First-principles data

AlH2Cl* on Al/Co-terminated CoAl(110)
functional: rev-vdW-DF2
change in zero-point vibrational energy (ZPVE) upon adsorption: 0 eV
Bader charge on the adsorbate (net): 0.34 e
adsorption-induced work function change at a coverage of one adsorbate per 0.91 nm²: 0.22 eV
largest harmonic frequency of the adsorbed species: 1779 cm⁻¹

amorphous In-Ga-Zn oxide (In:Ga:Zn = 4:2:3), O atom (bonded to 3 In and 1 Zn; 3.55 Å from the defect) at an O vacancy holding two H (charge +2; as one H on metal and a hydroxyl; the missing O was bonded to 2 In and 2 Ga; nearest metals Ga at 1.8 Å, Ga at 2.2 Å, In at 2.4 Å, In at 2.5 Å and Zn at 3.5 Å)
functional: r2SCAN
remark: such values missed their lab check; a learned potential made the glass
¹⁷O NMR quadrupolar coupling parameter C_Q: -1.45 MHz
EFG tensor asymmetry: 0.60

reduced-density amorphous InGaZnO4 (ρ = 4.75 g cm⁻³), O atom (bonded to 1 Ga and 3 Zn at 1.96 to 2.08 Å), defect-free, melt-quenched sample 4
functional: HSE06 on r²SCAN geometries
remark: such values missed their lab check; a learned potential made the glass
¹⁷O NMR quadrupolar coupling parameter C_Q: 1.65 MHz

cyclo-C(CHCH2)CHCHCHCH_ads at the Al/Ir-terminated IrAl(110) surface
functional: r²SCAN+rVV10//rev-vdW-DF2
remark: the same calculation in rev-vdW-DF2 missed its lab check
formation energy w.r.t. CH4(g) + H2(g): 6.74 eV

(2×1) Si(100) with Cl on every dimer atom, one each, etch step (*Si)SiCl3 → *SiCl + SiCl2(g) (SiCl2 leaving; once the site has reacted with 2 Cl2), cell area 1.18 nm²
functional: rev-vdW-DF2//r²SCAN+rVV10
remark: r2SCAN+rVV10 missed its lab check on barriers; includes the strain of a crowded layer
forward activation energy: 0.72 eV
reverse activation barrier relative to the adsorbed products: 0.30 eV
E_a,overall (largest rise from any state to a later one, incl. desorption): 0.72 eV

amorphous Si3N4 with F and NH surface densities of 4.3 and 4.3 nm⁻², respectively, reaction SiMe3(NMe2) → SiMe3* + NMe2* (opening one of the surface's Si-N bonds; SiMe3(NMe2) = (dimethylamino)trimethylsilane), supercell area of 1.16 nm²
functional: r²SCAN+rVV10
remark: this method missed its lab check on barriers; its edge-sharing tetrahedra may be unusually reactive; one patch of a glass that a learned potential made; the saddle covers only part of the step; the slab has a lower form
activation barrier relative to the adsorbed state: 1.01 eV
energy of the transition state with respect to the separated reactants: 0.25 eV

gaseous Ru(EtCp)Me, name: (ethylcyclopentadienyl)(methyl)ruthenium
functional: binary-encounter-Bethe (BEB) theory on Hartree-Fock orbitals with an ωB97M-V threshold
remark: not checked against measurements; Hartree-Fock's electronic state may differ from DFT's
total electron impact ionisation cross-section at 50 eV: 23.8 Å²
total electron impact ionisation cross-section at 70 eV: 25.1 Å²
total electron impact ionisation cross-section at 100 eV: 24.4 Å²
total electron impact ionisation cross-section at 200 eV: 19.4 Å²
total electron impact ionisation cross-section at 500 eV: 11.4 Å²
total electron impact ionisation cross-section at 1000 eV: 6.94 Å²

alpha-Zn3P2
functional: r²SCAN+rVV10//rev-vdW-DF2
remark: not checked against measurements
formation enthalpy at 298 K including harmonic vibrational contributions, with solid Zn and black phosphorus as reference states: -0.260 eV per atom

CH2NH2* ⟶ CH2NH* + H* at the Si-terminated (011) facet of RhSi (MnP structure type, lattice constants b < a < c)
functional: harmonic transition-state theory on rev-vdW-DF2
remark: this method missed its lab check on barriers
log10(k_1/s⁻¹), forward step, T = 200 °C: 4.6
log10(k_1/s⁻¹), forward step, T = 300 °C: 6.1
log10(k_1/s⁻¹), forward step, T = 400 °C: 7.1
log10 of the reverse rate constant in s⁻¹ at 300 °C, per site at unit coverages: 7.0

methyl-terminated amorphous SiO2 with residual OH (2.8 Si-CH3 and 1.4 OH per nm²), a model of SiOCH, reaction O-H* + Si2Cl6 → O-Si(SiCl3)Cl2* + HCl, supercell area of 1.45 nm²
functional: optB88-vdW//r²SCAN+rVV10
remark: not checked against measurements; one patch of a glass that a learned potential made; the slab may have a lower form
adsorbed-product state energy with respect to the isolated reactants: -0.96 eV
reaction energy to the fully separated products, referenced to the separated reactants: -0.77 eV
reaction energy for desorption of the gaseous product: 0.19 eV

the gas-phase dissociation In(NH2)3⁺ → In(NH2)2 + NH2⁺
functional: ωB97M-V//ωB97X-D3(BJ)
remark: not checked against measurements
energy change on dissociation at 0 K: 5.77 eV

Hf(NH)I3* on Hf/N-terminated HfN(100)
functional: rev-vdW-DF2
remark: the program warned about an electronic state
N–H bond length in the adsorbate: 1.02 Å

binding of the CN⁻ anion to [Ni(H2O)6]²⁺ yielding [Ni(CN)(H2O)5]⁺ + H2O in water, ligand, in any protonation state: cyanide
functional: PBE0-D3(BJ)/SMD//B3LYP-D4 with 12 explicit outer waters
remark: the same calculation in ωB97M-V/SMD missed its lab check; the method's mean absolute error on like measurements is 2.2 log units
log stability constant (log₁₀ K) at 25 °C: 10.4

gaseous NbF2Cl, name: chlorodifluoroniobium
functional: PBE0-D3(BJ)//ωB97X-D3(BJ)
remark: not checked against measurements
vertical ionization potential: 8.66 eV
ionization energy (adiabatic): 8.34 eV
E(neutral) − E(anion) with both at the neutral equilibrium geometry: 1.01 eV

clean Ge(001)-2×1, reaction Si2H6(g) → Si2H5* + H* (dissociative adsorption; Si2H5 goes to the Ge atom and H to the Si atom) at the two atoms of one dimer (bare Ge and bare Si), 2.56 nm² cell
functional: RPBE//r²SCAN+rVV10
remark: r2SCAN+rVV10 missed its lab check on barriers
E_a from the adsorbed state: 0.24 eV
E_TS − E(separated reactants): 0.48 eV
reverse barrier height E_b,rev: 1.60 eV
energetic span of the reaction path (largest rise from any state to a later one): 0.48 eV

the aqueous conversion of [Nb(SO4)(OH)3(H2O)2] (distorted octahedral, singlet, ligand bound by 1 sulfuryl O) to [NbO(SO4)(OH)(H2O)3] (octahedral, singlet, ligand bound by 1 sulfuryl O), balanced by liquid water; ligand, in any protonation state: sulfate
functional: LC-ωPBE-D3(BJ)/SMD//B3LYP-D4 with no outer waters
remark: not checked against measurements
Gibbs energy change under standard-state conditions at 25 °C: 4.6 kJ mol⁻¹

interstitial H near the monoclinic HfO2(001)/amorphous SiO2 interface, 0.6 Å into the monoclinic HfO2 from interface 2, bonded to 1 O at charge +2, bonded to 1 Hf + 1 Si at charge -1, Fermi level at the VBM of monoclinic HfO2, against H2 molecules
functional: r2SCAN
remark: one site in one model; a lower state of another sort isn't counted; the H stays a proton, with its electrons on the stack's own atoms; not checked against measurements
E^f (q = 0): 2.06 eV

HiPr-amd adsorbed on Si-terminated NiSi2(111), HiPr-amd: N,N'-diisopropylacetamidine
functional: rev-vdW-DF2
remark: this method missed its lab check on binding energies
G_ads (harmonic), 10 Pa, 200 °C: 0.12 eV
G_ads (harmonic), 10 Pa, 300 °C: 0.42 eV
G_ads (harmonic), 10 Pa, 400 °C: 0.73 eV

thermal ALD of WSi2 on Si-terminated tetragonal WSi2(112) from W(CO)6, then SiHCl3, then H2, doses: 10 Pa for 2 s then 100 Pa for 10 s then 100 Pa for 10 s, with 5 s purges
functional: a mean-field microkinetic model on r²SCAN+rVV10//rev-vdW-DF2 (worse than guessing on published processes)
remark: this model missed its lab check; growth from the precursor alone may be false; the model has no sink for the precursor's carbon, so any that stays limits growth; self-limited growth, off the film's composition, with solid WC favoured
net per-cycle Si growth at 300 °C: 0.00 atoms/nm²
net per-cycle W growth at 300 °C: 1.9 atoms/nm²

Mo(110), with half a layer of O in threefold hollows (2×1), surface Mo atom (bonded to O and 10 Mo, and to N of the adsorbate; 0.9 Å below the adsorbate-free surface's top heavy atom; one of 2 alike) beside reacted ZrCp(NMe2)3 (split into C9H17N2Zr (on Mo and O) and C2H6N (on Mo)), coverage 0.89 per nm²
functional: r²SCAN on r²SCAN+rVV10 geometries
remark: other products may be lower
ground-state Bader charge of Mo: 0.48 e
Bader charge on Mo in the core-hole state, including the charge of the hole: 0.05 e

wurtzite AlN with 8.33% B and 8.33% Y on the cation sublattice, zero stress, single Al40B4Y4N48 SQS, monodomain state
functional: LDA
remark: not checked against measurements
elastic constant C11: 342 GPa
elastic constant C12: 141 GPa
elastic constant C13: 126 GPa
elastic constant C33: 326 GPa
elastic constant C44: 98 GPa

lanthanum-doped wurtzite Al0.67Sc0.33N (8.33% of cation sites), (0001) film, +2% biaxial strain, Al28Sc16La4N48 SQS cell, homogeneous polarization switching via the h-BN-like structure
functional: HSE06 on r²SCAN+rVV10 geometries
remark: not checked against measurements
polarization switching barrier: 192.0 meV per formula unit

amorphous In-Ga-Zn oxide (In:Ga:Zn = 5:1:3), O atom (bonded to 3 In; to 3 In and 1 Zn without the defect; 3.02 Å from the defect) at interstitial H (charge -1; as a hydroxyl; nearest metals Zn at 2.4 Å, Zn at 2.5 Å, In at 2.5 Å, In at 2.9 Å and In at 3.3 Å)
functional: r2SCAN
remark: not checked against measurements; a learned potential made the glass; it may ionize in a larger cell; metals trap two of the electrons, and in HSE06 such forms are almost never as stable as charge +1; includes a lasting rearrangement of the glass; without the cell's charged background, about 0.2 eV higher per unit of positive charge; with the core hole its sign may differ
initial-state O 1s core-level binding energy shift relative to the O average in the defect-free film: -0.56 eV
O 1s binding energy shift in the initial-state approximation, relative to the same atom without the defect: -0.27 eV

gaseous SnMe2(CH2SiMe3), name: dimethyl(trimethylsilylmethyl)tin
functional: ωB97M-V//ωB97X-D3(BJ)
remark: not checked against measurements
electron affinity (adiabatic): 1.76 eV